First-principles data

[HSE06] tetragonal YbNi2P2 (I4/mmm, No. 139), (100) surface, 5.8 Å thin film (remark: doubtful: it includes the strain energy of another functional's geometry): surface energy γ = 1.38 J m⁻²
[PBEsol] YScGe4 (P2/c): ΔEf = -0.49 eV atom⁻¹
[r2SCAN] Mg4IrCu (P4/mmm), neutral Cu-on-Mg antisite (13-fold site), 24-atom cell: near-Fermi-level density of states (DOS, window half-width ≈ 0.4 eV) = 0.302 states/eV per atom
[vdW-DF-cx] monoclinic Ag4SiSe4 (Cm, No. 8), (010) surface, 17.6 Å thin film (remark: doubtful: the gap is so narrow that the bands may be crossed or inverted): theoretical minimum vertical band gap = 0.505 eV